Simulation summary

Crystal & Functional & Vertical position of Pd above the clean surface's outermost atoms [angstrom] & off-center displacement of Pd [angstrom] & Nearest-neighbor Pd–Ru distance [angstrom] & Nearest-neighbor Pd–Si distance [angstrom] & net charge on palladium (Bader partitioning) [e] & Largest host-lattice atomic displacement u$_{max}$ [angstrom] \\
\hline
Pd_Si in CsCl-type RuSi(110) (Ru/Si termination, site depth 4.2 Å) & rev-vdW-DF2 & -4.22 & 0.01 & 2.58 & 2.89 & -0.22 & 0.10 \\